First-principles data

rock-salt tin telluride by DFT-r2SCAN -> bulk modulus 44 GPa [measured: bulk modulus 43.5 GPa (cubic, 300 K)]
orthorhombic NbZrTi2Si8 [Amm2] by PET-MAD-S 1.6 (machine-learned potential) -> bulk modulus 132 GPa
rhombohedral ordered Mg0.75Zn0.25Se [R-3m] by DFT-PBEsol -> bulk modulus 69 GPa
CsBaI3 [Pm-3m] by AM05 -> bulk modulus 16 GPa
trigonal ordered AlSe0.75S0.25 [P3m1] by DFT (LDA) -> bulk modulus 34 GPa
orthorhombic gold dioxide [Cmcm] by PBE+D3(BJ) -> bulk modulus 37 GPa
monoclinic Cd3Zn3SeTe5 [Cm] by PET-OMat-S (machine-learned potential) -> bulk modulus 39 GPa
cubic aluminum phosphide [F-43m], using the AlAs cell parameters by optB86b-vdW -> bulk modulus 49 GPa [measured: unstrained AlP (F-43m): bulk modulus 95 GPa]